Computed values

When K2MgPd2O6 (space group C2/m) is calculated with r2SCAN + SOC, the spin-splitting energy ΔE (VB) is 0.00 meV, the spin-splitting parameter α of the valence band is 0.00 eV Å, the CB spin splitting is 0.00 meV and the CB spin-splitting coefficient α is 0.00 eV Å.
We ran r2SCAN + SOC on LaGeTe3 (space group #14) and found that its spin-splitting energy ΔE (VB) is 0.00 meV, its spin-splitting parameter α of the valence band is 0.00 eV Å, its CB spin splitting is 0.00 meV and its CB spin-splitting coefficient α is 0.00 eV Å.